First-principles data

alpha-Li2O ((110) biaxial strain, ε = +3.6%) was studied in PBEsol, where its min. optical phonon freq. at Γ (imag. as negative) equals 360.5 1/cm. Within CHGNet 0.3.0 (machine-learned potential), GaBAs2 (R3m) (+2% biaxial strain in the (10-10) plane, other dimensions held) is found to have a min. optical phonon freq. at Γ (imag. as negative) of 40.69 1/cm. AuLaO2 (R-3m, #166) (at a pressure of 10 GPa) was studied in r2SCAN, where its min. optical phonon freq. at Γ (imag. as negative) equals 82.67 1/cm, its direction-averaged optical dielectric constant equals 5.021, its long-wavelength refractive index n_∞ averaged over polarisation directions equals 2.241 and its birefringence Δn (n_e − n_o) equals -0.074. Within MACE-MPA-0+D3(BJ) (machine-learned potential), a two-dimensional crystal of BiSbSe3 is found to have a min. optical phonon freq. at Γ (imag. as negative) of 47.76 1/cm.